{"compound": "KBrCl2", "space_group": "R-3m", "method": "PBE0", "remark": "without LO-TO splitting", "highest phonon wavenumber at q = 0 (without LO–TO splitting) [cm^-1]": 285}
{"compound": "W2IrRu", "space_group": "Cmmm", "method": "r2SCAN", "E_form [eV/atom]": -0.11}
{"compound": "W2SiGe3", "space_group": "Amm2, orthorhombic", "method": "LDA", "theoretical band-gap energy [eV]": 0.00}
{"compound": "ZnMgO2", "space_group": "P3m1, trigonal", "method": "PBEsol", "average volume per atom [A^3/atom]": 11.8}
{"compound": "Al5Mg", "space_group": "P-62m, hexagonal", "system": "at the lattice parameters of MgGa5", "method": "AM05", "remark": "doubtful", "density of states within about 0.2 eV of the Fermi energy [states/eV per atom]": 0.433}
{"compound": "Cd3SbCl3", "space_group": "Pm, monoclinic", "method": "MACE-MPA-0 (machine-learned potential)", "bulk modulus K [GPa]": 15}
{"compound": "AlLiCs2Cl6", "space_group": "Fm-3m, cubic", "method": "SevenNet-l3i5+D3(BJ) (machine-learned potential)", "average volume per atom [A^3/atom]": 25.3}
{"compound": "YLaRbKTe4", "space_group": "P2/m, monoclinic", "system": "(001) plane strained biaxially by -0.8%", "method": "r2SCAN", "elastic strain energy [meV atom⁻¹]": 0.884, "mean in-plane stress (negative in compression) [GPa]": -0.462}
{"compound": "C3IN", "space_group": "P21/m, monoclinic", "method": "r2SCAN+D3(BJ)", "remark": "without LO-TO splitting", "highest phonon wavenumber at q = 0 (without LO–TO splitting) [cm^-1]": 2290}
{"compound": "BiCuTe", "space_group": "Pmn21, orthorhombic", "method": "PBEsol", "bulk modulus K [GPa]": 67}
{"compound": "CrB-type YSi", "system": "-1.6% uniaxial strain parallel to [100]", "method": "PET-OMat-S (machine-learned potential)", "elastic strain energy [meV atom⁻¹]": 1.935, "uniaxial stress σ (positive in tension) [GPa]": -1.771}
{"compound": "Cs5HBr2F2", "space_group": "C2/m, monoclinic", "method": "PBEsol", "bulk modulus K [GPa]": 13}
{"compound": "Al2Co3Fe3V4", "space_group": "I4/mmm, tetragonal", "method": "optPBE-vdW", "average volume per atom [A^3/atom]": 11.9}
{"compound": "Zr3Ti3Ge2P", "space_group": "P-62m", "method": "r2SCAN", "E_form [eV/atom]": -1.02}
{"compound": "RhTa5", "space_group": "P4/mmm, tetragonal", "method": "r2SCAN", "average volume per atom [A^3/atom]": 17.3}
{"compound": "YOF", "space_group": "Pnma, orthorhombic", "method": "PBEsol", "remark": "without LO-TO splitting", "highest phonon wavenumber at q = 0 (without LO–TO splitting) [cm^-1]": 586}
{"compound": "tetragonal perovskite TiPbO3", "system": "under +2.25% shear between [001] and [100]", "method": "PBEsol", "remark": "without LO-TO splitting", "highest phonon wavenumber at q = 0 (without LO–TO splitting) [cm^-1]": 677, "measured": "unstrained TiPbO3 (tetragonal, P4mm): highest zone-centre phonon 794 cm⁻¹ (single crystal, A1(LO3) mode, Raman)"}
{"compound": "Cu2MgAu", "space_group": "P4/mmm, tetragonal", "method": "HSE06", "remark": "without LO-TO splitting", "highest phonon wavenumber at q = 0 (without LO–TO splitting) [cm^-1]": 273}
{"compound": "Ag2ThSr2S5", "space_group": "C2/m, monoclinic", "method": "HISS+SOC", "theoretical lowest direct bandgap [eV]": 2.581, "direction-averaged hole mass mh (harmonic mean) [m_e]": 0.774}
{"compound": "CuRh2Ir2", "space_group": "Cm, monoclinic", "method": "r2SCAN", "average volume per atom [A^3/atom]": 13.5}
{"compound": "TaNb6Pd", "space_group": "Pm-3", "method": "r2SCAN", "density of states within about 0.2 eV of the Fermi energy [states/eV per atom]": 1.322}
{"compound": "SnSi7", "space_group": "Cmm2, orthorhombic", "method": "LDA", "average volume per atom [A^3/atom]": 22.7}
{"compound": "AuCaBaAs", "space_group": "F-43m, cubic", "method": "WC", "bulk modulus K [GPa]": 48}
{"compound": "ScPtP", "space_group": "F-43m", "method": "WC", "remark": "doubtful: the gap is so narrow that the bands may be inverted", "electron band mass [m_e]": 0.05}